Calculated properties

## AuAsTe(010) slab (space group P-1, no. 2), t_film = 10.7 Å
HSE06 results
calculated band gap: 0.00 eV

## Ba2PdSe (space group R-3m), (11-20) surface, 6.8 Å film
PBEsol results
calculated band gap: 0.33 eV

## Ga4NP2As(010) slab (space group Cm, no. 8), t_film = 3.7 Å
HSE06 results
calculated band gap: 3.09 eV

## ZrTiTe3(100) slab (space group P21/m, no. 11), t_film = 13.5 Å
HSE06 results
calculated band gap: 0.00 eV

## Ti2Mo2Ru (space group I4/mmm), (110) surface, 6.5 Å film
PBEsol results
calculated band gap: 0.00 eV

## Ga6Te5Se (space group Cm, no. 8)
TASK results
calculated band gap: 1.80 eV

## Y2CBr2 (space group R-3m), sheet, 1 layer
LDA results
calculated band gap: 0.80 eV

## Mg5Zn7Ge6O24 (space group P1, no. 1)
PBEsol results
calculated band gap: 2.59 eV

## CaPt2Ga2 (space group P4/nmm, no. 129)
HISS+SOC results
calculated band gap: 0.00 eV

## MgCd2Se3(100) slab (space group C2/m, no. 12), t_film = 11.8 Å
HSE06 results
calculated band gap: 1.53 eV

## Nb2W6Mo3(110) slab (space group C2/m, no. 12), t_film = 4.4 Å
HSE06 results
calculated band gap: 0.00 eV

## AgCu6(100) slab (space group Immm, no. 71), t_film = 6.6 Å
HISS results
calculated band gap: 0.00 eV

## Si2CSn(100) slab (space group Fmm2, no. 42), t_film = 12.8 Å
r²SCAN+SOC results
calculated band gap: 0.79 eV

## TiTa8 (space group I4/mmm), (110) surface, 13.9 Å film
HSE06 results
calculated band gap: 0.00 eV

## BiSbTe3, 2D form
PBEsol results
calculated band gap: 0.72 eV

## AgGa4Al3 (space group C2/m)
r2SCAN results
calculated band gap: 0.00 eV